Formula  Symmetry  Case  Method  Remark  Result  measured
BaAg2O2  I41/amd, #141  -  PBEsol  -  calculated electronic band gap 1.84 eV  -
TiNiGe2  Pmn21, #31  -  PW91  -  average DOS within approximately ±0.2 eV of the Fermi level 0.421 states/eV per atom  -
wurtzite magnesium oxide(10-10) slab  -  14.3 Å film  PBE  -  CBM depth below vacuum 2.51 eV  MgO (Fm-3m): electron affinity = 1 eV
VCoSi  Pnma, #62  -  RPBE  doubtful: it includes the strain energy of another functional's geometry  E_form -0.53 eV atom⁻¹  -
Li5Mg(11-20) slab  P-6m2, #187  7.7 Å film  PBEsol  -  E_vac − EF 3.11 eV  -
CdZn2O3  Cm, #8  manganese dopant on a zinc site (site 4 of 4), 12.5% Mn  r²SCAN  -  net spin magnetic moment per cell 4.926 μ_B; highest spin magnetic moment among all atomic sites 4.357 μ_B  -
TiVO4(100) slab  Pmn21, #31  3.7 Å film  PBEsol  -  highest spin magnetic moment among all atomic sites 0.564 μ_B  -
CdZrCSe(11-20) slab  P3m1, #156  6.0 Å film  PBE0@PBE  -  calculated electronic band gap 2.43 eV  -
face-centered cubic platinum  -  neutral platinum self-interstitial, 27-atom cell, from the pure elements  PBE  doubtful  defect formation energy 7.62 eV  -
NiAl2(001) slab  Immm, #71  8.0 Å film  LDA  doubtful: it includes the strain energy of another functional's geometry  surface energy σ 1.94 J/m^2  -
LuScSi2O7  C2  N substituting for O (site 3 of 4), 1 in 21  SevenNet-l3i5+D3(BJ) (machine-learned potential)  -  substitution energy 5.18 eV  -
SnSi5Ge6  P3m1, #156  -  PET-OMat-S (machine-learned potential)  -  bulk elastic modulus 66 GPa  -
HfNbCN  P3m1  O substituting for N, 1 in 9  SevenNet-l3i5 (machine-learned potential)  -  substitution energy -1.33 eV  -
magnesium chromate  Cmcm, #63  neutral oxygen self-interstitial, 36-atom cell  LDA  -  calculated widest gap in the density of states around EF 1.809 eV; calculated HOMO-LUMO energy gap ΔEHL 1.809 eV  -
Fe2Ni  P-3m1  -  PBE  -  net spin moment 1.97 μB per atom  -
HfTi2N3  P-3m1, #164  neutral nitrogen-site vacancy (next to 6 Ti), 24-atom cell, from the pure elements  r²SCAN  -  defect formation energy 3.19 eV  -
Si2CGe  P-4m2  (100) surface, 12.2 Å film  PBEsol  -  average DOS within approximately ±0.2 eV of the Fermi level 0.131 states/eV per atom  -
SnGe3(001) slab  C2/m, #12  7.2 Å film, hydrogen-capped  PBE+D3(BJ)  doubtful: it includes the strain energy of another functional's geometry  γ (relative to bulk and molecular H2) 0.786 J/m^2  -
Cs4I3Br  Im-3m, #229  -  AM05  -  CBM effective mass 0.29 mₑ  -
TaMoS2Se2  P3m1, #156  tellurium dopant on a selenium site (next to 3 Mo), 1 in 8  rev-vdW-DF2  doubtful  average DOS within approximately ±0.4 eV of the Fermi level 0.364 states/eV per atom  -
CoFe(11-20) slab  R-3m, #166  7.6 Å film  MACE-MPA-0 (machine-learned potential)  -  surface energy σ 2.37 J/m^2  -
Cs2AgAlCl6  Fm-3m, #225  neutral cesium-site vacancy, 40-atom cell  PBEsol  -  highest spin magnetic moment among all atomic sites 0.109 μ_B  -
hafnium titanate  P21, #4  -  PBE  -  lattice constant a 5.006 Å; b 5.061 Å; c-axis lattice parameter 5.189 Å; crystal density 7.438 g cm⁻³; mean nearest-neighbor separation 1.993 Å; interaxial angle β in the conventional cell 99.64 deg  HfTiO4 (Pbcn): density = 7.21 g/cm³
zinc-blende cadmium sulfide  F-43m, #216  -  B3LYP  -  calculated electronic band gap 2.53 eV  band gap = 2.42 eV (sphalerite, 298 K)